First-principles data

unmodified silver (111), ordered monolayer of the phosphonic acid C8H19O3P (R-PO(OH)2 → RPO3* + H2, R = octyl), coverage 3.47 molecules nm⁻², 1 per surface cell
functional: rev-vdW-DF2
remark: this kind of calculation missed its lab check
ML thickness (top atom of uncoated substrate to top atom of film, leaving out H): 9.7 angstrom

bare tetragonal SrTiO3(001), SrO-ended, ordered monolayer of the thiol C10H5F17S (R-SH → RS* + H*, R = 1H,1H,2H,2H-perfluorodecyl, H* on a surface anion), coverage 3.3 molecules nm⁻², 1 per surface cell
functional: rev-vdW-DF2
remark: this kind of calculation missed its lab check
ML thickness (top atom of uncoated substrate to top atom of film, leaving out H): 14.6 angstrom

unmodified nickel (111), ordered monolayer of the carboxylic acid C7H5F9O2 (R-COOH → RCOO* + ½ H2, R = 1H,1H,2H,2H-perfluorohexyl), coverage 3.21 molecules nm⁻², 1 per surface cell
functional: rev-vdW-DF2
remark: this kind of calculation missed its lab check
ML thickness (top atom of uncoated substrate to top atom of film, leaving out H): 9.9 angstrom

bare β-Mo2N(001), ordered monolayer of the carboxylic acid C19H38O2 (R-COOH → RCOO* + ½ H2, R = octadecyl), 5.54 molecules per nm², 1 per cell
functional: rev-vdW-DF2
remark: this kind of calculation missed its lab check; r2SCAN+rVV10's magnetism here may be an artefact
ML thickness (top atom of uncoated substrate to top atom of film, leaving out H): 23.8 angstrom

hydroxyl-covered m-HfO2(001) bearing 7.6 bridging OH/nm², ordered monolayer of the aminosilane C8H21NSi (O-H* + R-SiMe2(NMe2) → O-SiMe2R* + HNMe2, R = butyl), coverage 2.53 molecules nm⁻², 2 per surface cell
functional: rev-vdW-DF2
remark: this kind of calculation missed its lab check
ML thickness (top atom of uncoated substrate to top atom of film, leaving out H): 5.8 angstrom

clean RuO2(110), ordered monolayer of the carboxylic acid C9H18O2 (R-COOH → RCOO* + H*, R = octyl, H* on a surface anion), coverage 2.55 molecules nm⁻², 1 per surface cell
functional: rev-vdW-DF2
remark: this kind of calculation missed its lab check; r2SCAN+rVV10's magnetism here may be an artefact; without spin, though the layer may be magnetic
ML thickness (top atom of uncoated substrate to top atom of film, leaving out H): 6.8 angstrom

uncoated rutile-phase GeO2(110), ordered monolayer of the phosphonic acid C4H11O3P (R-PO(OH)2 → RPO3H* + H*, R = butyl, H* on a surface anion), coverage 4.2 molecules nm⁻², 3 per surface cell
functional: rev-vdW-DF2
remark: this kind of calculation missed its lab check; sensitive to the slab's thickness; not every molecule is bonded to the surface; protons moved, so the layer isn't quite the equation's product
ML thickness (top atom of uncoated substrate to top atom of film, leaving out H): 5.7 angstrom

bare Pt(111), ordered monolayer of the phosphonic acid C4H11O3P (R-PO(OH)2 → RPO3H* + ½ H2, R = butyl), 5 molecules per nm², 1 per cell
functional: rev-vdW-DF2
remark: this kind of calculation missed its lab check; includes a rearrangement of the surface
ML thickness (top atom of uncoated substrate to top atom of film, leaving out H): 7.5 angstrom

bare Ir(111), ordered monolayer of the carboxylic acid C12H25NO2 (R-COOH → RCOO* + ½ H2, R = 11-aminoundecyl), 5.24 molecules per nm², 1 per cell
functional: rev-vdW-DF2
remark: this kind of calculation missed its lab check
ML thickness (top atom of uncoated substrate to top atom of film, leaving out H): 16.1 angstrom

bare TiN(100), ordered monolayer of the phosphonic acid C11H25O4P (R-PO(OH)2 → RPO3H* + ½ H2, R = 11-hydroxyundecyl), 3.2 molecules per nm², 2 per cell
functional: rev-vdW-DF2
remark: this kind of calculation missed its lab check
ML thickness (top atom of uncoated substrate to top atom of film, leaving out H): 11.7 angstrom

bare anatase TiO2(101), ordered monolayer of the thiol C7H8S (R-SH → RS* + H*, R = benzyl, H* on a surface anion), 5.17 molecules per nm², 2 per cell
functional: rev-vdW-DF2
remark: this kind of calculation missed its lab check; protons moved, so the layer isn't quite the equation's product
ML thickness (top atom of uncoated substrate to top atom of film, leaving out H): 6.9 angstrom

unmodified rhodium (111), ordered monolayer of the phosphonic acid C11H25O4P (R-PO(OH)2 → RPO3H* + ½ H2, R = 11-hydroxyundecyl), coverage 4.02 molecules nm⁻², 1 per surface cell
functional: rev-vdW-DF2
remark: this kind of calculation missed its lab check
ML thickness (top atom of uncoated substrate to top atom of film, leaving out H): 13.4 angstrom

clean NiAl(110), ordered monolayer of the thiol C11H22S (R-SH → RS* + ½ H2, R = undec-10-enyl), coverage 3.46 molecules nm⁻², 2 per surface cell
functional: rev-vdW-DF2
remark: this kind of calculation missed its lab check
ML thickness (top atom of uncoated substrate to top atom of film, leaving out H): 10.1 angstrom

bare hexagonal La2O3(0001), ordered monolayer of the phosphonic acid C8H19O3P (R-PO(OH)2 → RPO3H* + H*, R = octyl, H* on a surface anion), 4.99 molecules per nm², 2 per cell
functional: rev-vdW-DF2
remark: this kind of calculation missed its lab check; protons moved, so the layer isn't quite the equation's product; includes a rearrangement of the surface
ML thickness (top atom of uncoated substrate to top atom of film, leaving out H): 13.0 angstrom

bare TiC(100), ordered monolayer of the thiol C18H38S (R-SH → RS* + ½ H2, R = octadecyl), 5.36 molecules per nm², 1 per cell
functional: rev-vdW-DF2
remark: this kind of calculation missed its lab check
ML thickness (top atom of uncoated substrate to top atom of film, leaving out H): 22.9 angstrom

unmodified rhenium (0001), ordered monolayer of the amine C10H6F17N (R-NH2 → RNH2*, R = 1H,1H,2H,2H-perfluorodecyl), coverage 2.54 molecules nm⁻², 1 per surface cell
functional: rev-vdW-DF2
remark: this kind of calculation missed its lab check
ML thickness (top atom of uncoated substrate to top atom of film, leaving out H): 11.4 angstrom